DFT results

[r2SCAN + SOC] Sr2PdSn2O8 (strontium palladium tin oxide) (#12): valence spin splitting = 0.00 meV, valence spin splitting coefficient α = 0.00 eV Å, conduction spin splitting = 0.00 meV, conduction spin splitting coefficient α = 0.00 eV Å
[r2SCAN + SOC] AgTaO3 (P4/mbm): valence spin splitting = 0.00 meV, valence spin splitting coefficient α = 0.00 eV Å, conduction spin splitting = 0.00 meV, conduction spin splitting coefficient α = 0.00 eV Å